DFT results

At the r2SCAN+rVV10 level, the etch step (*Si)SiI3 + HF(g) + H2O(g) → *SiH + H2O(g) + SiI3F(g) (HF breaking the last Si-Si back bond, with H2O as the proton's relay) on Si(111), with one H on each top Si atom (1.15 nm² cell) (remark: the saddle covers only part of the step) shows a μ$_{⊥}$(TS) − μ$_{⊥}$(initial surface) per cell, positive toward the vacuum of 0.22 e Å, a Hirshfeld charge on the reacting F atom at the transition state of -0.18 e and a Hirshfeld charge on the reacting O atom at the transition state of -0.08 e.